Calculated properties

1. MoOI4(a) → MoI4(a) + O(a) on the Mo(321) facet: harmonic transition-state theory on optB88-vdW//rev-vdW-DF2 (remark: the same calculation in rev-vdW-DF2 missed its lab check on barriers; only an estimate, as no saddle converged; further bonds break past the saddle) log10(kf/s⁻¹) at 200 °C 11.3, log10(kf/s⁻¹) at 300 °C 11.5, log10(kf/s⁻¹) at 400 °C 11.7, base-10 logarithm of the per-site reverse rate constant in s⁻¹ at 300 °C and unit coverages 9.0, log10 of the reactive uptake coefficient per gas-surface collision at T = 300 °C 0.0
2. decomposition of adsorbed cyclo[CH(O)CH2CH2CHCHCH2CH2CH] to adsorbed 1,5-cyclooctadiene and adsorbed O on Ir(111), cod: 1,5-cyclooctadiene: harmonic transition-state theory on optB88-vdW//rev-vdW-DF2 (remark: the same calculation in rev-vdW-DF2 missed its lab check on barriers) log10(kf/s⁻¹) at 200 °C 3.2, log10(kf/s⁻¹) at 300 °C 5.0, log10(kf/s⁻¹) at 400 °C 6.3, base-10 logarithm of the per-site reverse rate constant in s⁻¹ at 300 °C and unit coverages 2.3
3. the reaction CHC* → CH* + C* on Ru(10-11): harmonic transition-state theory on RPBE//rev-vdW-DF2 log10(kf/s⁻¹) at 200 °C 7.3, log10(kf/s⁻¹) at 300 °C 8.3, log10(kf/s⁻¹) at 400 °C 9.0, base-10 logarithm of the per-site reverse rate constant in s⁻¹ at 300 °C and unit coverages -0.3
4. the reaction Rh(acac)(cod)* → Rh(cyclo[CH2CH2CHCHCH2CHCHCH])(acac)* + H* on Rh(111) precovered with 10.2 Si per nm², 1.57 nm² cell, acac: acetylacetonate, cod: 1,5-cyclooctadiene: harmonic transition-state theory on RPBE//rev-vdW-DF2 (remark: a bond is so stretched that an adsorbate may be little more than its pieces; an adsorbed state may be short-lived; the barrier may be far too high, as the path may not begin at the reactant's lowest pose; the surface itself rearranges; only an estimate, as no saddle converged; may be too fast, as any rise to the separated fragments isn't counted) log10(kf/s⁻¹) at 200 °C -1.0, log10(kf/s⁻¹) at 300 °C 1.5, log10(kf/s⁻¹) at 400 °C 3.2
5. elementary step AlH(CH3)Br* → AlHBr* + CH3* on Al-terminated γ-phase TiAl(110): harmonic transition-state theory on RPBE//rev-vdW-DF2 log10(kf/s⁻¹) at 200 °C 7.9, log10(kf/s⁻¹) at 300 °C 8.7, log10(kf/s⁻¹) at 400 °C 9.2, base-10 logarithm of the per-site reverse rate constant in s⁻¹ at 300 °C and unit coverages 10.6, log10 of the reactive uptake coefficient per gas-surface collision at T = 300 °C 0.0
6. reaction AlCpCl2* → AlCl2* + (Cp)* on Al/Co-terminated CoAl(110): harmonic transition-state theory on optB88-vdW//rev-vdW-DF2 (remark: the same calculation in rev-vdW-DF2 missed its lab check on barriers) log10(kf/s⁻¹) at 200 °C 7.4, log10(kf/s⁻¹) at 300 °C 8.5, log10(kf/s⁻¹) at 400 °C 9.3, base-10 logarithm of the per-site reverse rate constant in s⁻¹ at 300 °C and unit coverages 10.5, log10 of the reactive uptake coefficient per gas-surface collision at T = 300 °C 0.0
7. the reaction SiH2I2* → SiH2I* + I* on Si-terminated ZrSi2(021) (axes c < a < b): harmonic transition-state theory on r2SCAN+rVV10//rev-vdW-DF2 (remark: the same calculation in rev-vdW-DF2 missed its lab check on barriers) log10(kf/s⁻¹) at 200 °C 12.0, log10(kf/s⁻¹) at 300 °C 12.0, log10(kf/s⁻¹) at 400 °C 12.0, base-10 logarithm of the per-site reverse rate constant in s⁻¹ at 300 °C and unit coverages -5.0, log10 of the reactive uptake coefficient per gas-surface collision at T = 300 °C -0.1
8. reaction tmeda* → CH3N(CH3)CH2CHN(CH3)CH3* + H* on Co(0001), tmeda: tetramethylethylenediamine: harmonic transition-state theory on r2SCAN+rVV10//rev-vdW-DF2 (remark: the same calculation in rev-vdW-DF2 missed its lab check on barriers) log10(kf/s⁻¹) at 200 °C 7.9, log10(kf/s⁻¹) at 300 °C 9.0, log10(kf/s⁻¹) at 400 °C 9.7, base-10 logarithm of the per-site reverse rate constant in s⁻¹ at 300 °C and unit coverages 5.4, log10 of the reactive uptake coefficient per gas-surface collision at T = 300 °C 0.0
9. breakdown of adsorbed Al(N(CH3)2)2F into surface-bound Al(N(CH3)2)F and N(CH3)2 fragments on the aluminum-terminated (110) face of Al3Ti: harmonic transition-state theory on r2SCAN+rVV10//rev-vdW-DF2 (remark: the same calculation in rev-vdW-DF2 missed its lab check on barriers) log10(kf/s⁻¹) at 200 °C 3.1, log10(kf/s⁻¹) at 300 °C 4.9, log10(kf/s⁻¹) at 400 °C 6.2, base-10 logarithm of the per-site reverse rate constant in s⁻¹ at 300 °C and unit coverages 5.6, log10 of the reactive uptake coefficient per gas-surface collision at T = 300 °C 0.0
10. SiH* dissociation to H* and Si* on Si-terminated PtSi(011) (indexed with b < a < c): harmonic transition-state theory on rev-vdW-DF2 (remark: this method missed its lab check on barriers) log10(kf/s⁻¹) at 200 °C 9.1, log10(kf/s⁻¹) at 300 °C 9.8, log10(kf/s⁻¹) at 400 °C 10.3, base-10 logarithm of the per-site reverse rate constant in s⁻¹ at 300 °C and unit coverages 6.8
11. Al(CH3CH(CH2)CH3)2(Me-amd)* → Al(CH3CH(CH2)CH3)2* + Me-amd* on the Al/Ir-terminated IrAl(110) surface, Me-amd: N,N'-dimethylacetamidinate: harmonic transition-state theory on r2SCAN+rVV10//rev-vdW-DF2 (remark: the same calculation in rev-vdW-DF2 missed its lab check on barriers; the saddle has no imaginary mode on a rigid slab) log10(kf/s⁻¹) at 200 °C 12.2, log10(kf/s⁻¹) at 300 °C 12.4, log10(kf/s⁻¹) at 400 °C 12.6, base-10 logarithm of the per-site reverse rate constant in s⁻¹ at 300 °C and unit coverages 8.4, log10 of the reactive uptake coefficient per gas-surface collision at T = 300 °C 0.0
12. formation of SiF* and an adsorbed iodine atom from SiFI* on silicon-terminated C49-type TiSi2(021) (Miller indices for a < c < b): harmonic transition-state theory on RPBE//rev-vdW-DF2 (remark: the saddle has no imaginary mode on a rigid slab; the surface itself rearranges; the barrier may be too low, as DFT didn't follow the whole path) log10(kf/s⁻¹) at 200 °C 8.6, log10(kf/s⁻¹) at 300 °C 9.3, log10(kf/s⁻¹) at 400 °C 9.8, base-10 logarithm of the per-site reverse rate constant in s⁻¹ at 300 °C and unit coverages 4.3